1. bare W(110), reaction Y(MeCp)3 → C18H20Y* + H* (by C-H scission; Y(MeCp)3 = tris(methylcyclopentadienyl)yttrium), 1.13 nm² cell: optB88-vdW//r²SCAN+rVV10 (remark: r2SCAN+rVV10 missed its lab check on barriers; crowded by its periodic images) transition-state energy (relative to the separated reactants) -2.97 eV